| Compound | Case | Theory | Remark | Initial-state Ga 1s binding-energy shift (relative to its element's mean in the defect-free film) [eV] | Initial-state Ga 1s binding-energy shift (relative to the same atom without the defect) [eV] |
|---|---|---|---|---|---|
| low-density amorphous InGaZnO4 (5.24 g/cm³) | Ga atom (neighbours O at 1.84, 1.85 and 1.94 Å; H at 1.58 Å; nearest metal Ga at 3.02 Å; 1.58 Å from the defect) at an O vacancy holding one H (charge -1; as H on metal; the missing O was bonded to 2 Ga and 1 Zn; nearest metals Ga at 1.8 Å, Zn at 2.0 Å, Ga at 2.8 Å, Zn at 3.1 Å and Zn at 3.6 Å) | r²SCAN | not checked against measurements; a learned potential made the glass; it may ionize in a larger cell; metals trap two of the electrons, and in HSE06 such forms are almost never as stable as charge +1; without the cell's charged background, about 0.2 eV higher per unit of positive charge; with the core hole its sign may differ | 0.35 | 0.29 |